Calculated properties

scheelite-type sodium periodate by revPBE+D3 => ΔHf -0.63 eV/atom; vs experiment: formation enthalpy = -429.3 kJ/mol (298.15 K)
rock-salt EuSe in Fm-3m by BEEF-vdW => ΔHf -2.05 eV/atom; vs experiment: formation enthalpy = -392.5 kJ/mol
monoclinic lithium triniobate in P2₁/c, No. 14 by PBE0 => ΔHf -2.74 eV/atom
tetragonal CsPb₂Br₅ in I4/mcm, No. 140 by HSE06 hybrid DFT => ΔHf -1.26 eV/atom